Simulation summary

| crystal | case | functional | remark | Zn 2p core-level binding energy shift relative to the Zn average in the defect-free film [eV] |
|---|---|---|---|---|
| amorphous InGaZnO4 with a low mass density of 5.24 g cm⁻³ | Zn atom (neighbours O at 1.93, 1.95 and 1.99 Å; H at 1.72 Å; nearest metal Zn at 2.85 Å; 1.72 Å from the defect) at an O vacancy holding one H (charge -1; as H on metal; the missing O was bonded to 2 In and 2 Zn; nearest metals Zn at 2.1 Å, In at 2.2 Å, In at 2.3 Å, Zn at 2.3 Å and Ga at 3.4 Å) | r2SCAN ΔSCF | not checked against measurements; a learned potential made the glass; it may ionize in a larger cell; metals trap two of the electrons, and in HSE06 such forms are almost never as stable as charge +1; without the cell's charged background, about 0.2 eV higher per unit of positive charge | -0.13 |